| crystal | symmetry | theory | remark | energy of mixing from K2SrCr2O8 and Rb2SrCr2O8 in the R-3m structure [meV/atom] |
|---|---|---|---|---|
| RbKSrCr2O8 | R3m | HSE06 | doubtful: the cell and its end members may not have kept one structure | 2.399 |